Calculated properties

r2SCAN+rVV10 gives the (112) surface of AgGaSnS4 (I-4) a surface energy per unit area of 0.60 J/m².
r2SCAN meta-GGA gives a (001)-oriented BaZrN₂ surface (P4/nmm, tetragonal) a surface energy per unit area of 0.60 J/m².
r2SCAN meta-GGA gives a (112)-oriented Ag₈Au₃ surface (C2/m, monoclinic) a surface energy per unit area of 1.00 J/m².
r2SCAN meta-GGA predicts that a (101)-oriented CuZn₂GaTe₄ surface (I4̄2m, tetragonal) has a surface energy per unit area of 0.44 J/m².
r2SCAN+rVV10 gives the (311) surface of Mg6TiO8 (Fm-3m) (remark: may be polar) a surface energy per unit area of 2.17 J/m².
r2SCAN meta-GGA gives the (21-31) surface of Ta3Nb3Sn2 (R32) a surface energy per unit area of 2.17 J/m².
r2SCAN meta-GGA gives a (111)-oriented Ti₆Ga₂O surface (Fm3̄m, cubic) a surface energy per unit area of 1.90 J/m².
r2SCAN+rVV10 predicts that a (013)-oriented Ru₂Si surface (Pnma, orthorhombic) has a surface energy per unit area of 2.65 J/m².